* HfTi2VO8 (Immm), (001) surface, 9.9 Å film: HISS conduction band minimum below the vacuum level 5.30 eV
* KGaH2 (Cmcm), (001) surface, 4.5 Å film: r2SCAN-L conduction band minimum below the vacuum level 1.64 eV
* barium metatantalate (11-20) (P-31m, No. 162), 10.7-Å-thick slab: DFT (r2SCAN) conduction band minimum below the vacuum level 2.89 eV
* Mg2MnCl6, S substituting for Cl (next to 1 Mg and 2 Mn) in a sheet, 1 in 18: vdW-DF-cx (remark: doubtful) conduction band minimum below the vacuum level 5.97 eV
* Ga3AlN2As2 (Cm), (010) surface, 8.9 Å film: DFT (PBEsol) conduction band minimum below the vacuum level 4.36 eV
* La2AsSb (11-20) (P6_3/mmc, No. 194), 4.4-Å-thick slab: DFT (PBEsol) conduction band minimum below the vacuum level 2.81 eV
* ZrPt2Se5Te (Cm, No. 8), sheet, 1L: optB88-vdW (remark: doubtful) conduction band minimum below the vacuum level 4.49 eV
* MgHg3ZnTe5 (11-20) (R3m, No. 160), 6.8-Å-thick slab: hybrid DFT (HSE06) conduction band minimum below the vacuum level 3.71 eV
* SrCa5S6 (010) (C2/m, No. 12), 6.0-Å-thick slab: rev-vdW-DF2 conduction band minimum below the vacuum level 3.05 eV
* LuCuO3 (Pnma), (100) surface, 9.1 Å film: HSE12s+SOC conduction band minimum below the vacuum level 5.10 eV
* NaLiZnSe2 (110) (C2/m, No. 12), 7.6-Å-thick slab: hybrid DFT (HSE06) conduction band minimum below the vacuum level 2.73 eV
* CsAu2P (110) (Cmcm, No. 63), 8.7-Å-thick slab: GAM conduction band minimum below the vacuum level 2.74 eV